DFT results

| formula | symmetry | system | method | mean E_surf [J/m²] | average of the principal surface stresses (mean of both faces, tension positive) [N/m] |
|---|---|---|---|---|---|
| orthorhombic Bi3PdO7(1 1 0) slab | C222_1, no. 20 | 2 O termination above O and, on the other side, 2 O termination above 2 O and 2 Bi | r2SCAN | 0.57 | 1.0 |